{"formula": "KIrF6", "sg": "R-3m", "xc": "r2SCAN meta-GGA", "remark": "without LO-TO splitting", "top zone-centre optical mode [cm^-1]": 665}
{"formula": "Ni5ZnAl2", "sg": "Cmmm", "xc": "DFT (PBEsol)", "remark": "without LO-TO splitting", "top zone-centre optical mode [cm^-1]": 339}
{"formula": "TaNi2Si2", "sg": "I4/mmm", "xc": "DFT (PBEsol)", "remark": "without LO-TO splitting", "top zone-centre optical mode [cm^-1]": 562}
{"formula": "KHBr2", "sg": "R-3m", "case": "uniaxially strained by -1.2% along [1-100]", "xc": "r2SCAN meta-GGA", "remark": "without LO-TO splitting", "top zone-centre optical mode [cm^-1]": 840}